Q: What does MACE-MPA-0 (machine-learned potential) give for the aluminum vanadium nitride Al<sub>3</sub>V<sub>3</sub>N<sub>8</sub> (P-6)?
A: The compression modulus is 135 GPa.

Task: estimate the MACE-MPA-0 (machine-learned potential) result for the cadmium zinc tin oxide CdZnSn<sub>2</sub>O<sub>6</sub> (R3) (ordered R3 structure with 54% unlike-atom pairs).
Answer: compression modulus 119 GPa

Q: What does PBE0@PBE give for HfSiO4 (F-43m)?
A: The calculated minimum direct band gap is 7.126 eV.

Q: What does DFT (PBE) give for the vanadium titanium silicide VTiSi<sub>2</sub> (Pmmm)?
A: The near-Fermi-level density of states (DOS, window half-width ≈ 0.2 eV) is 0.698 states/eV per atom, the average v<sub>F</sub> is 3.629 10⁵ m/s, the G<sub>H</sub> is 55.99 GPa, the E<sub>Hill</sub> is 148.9 GPa, the ν (Hill average) is 0.330 and the speed of sound (longitudinal, polycrystalline) is 6.880 km/s.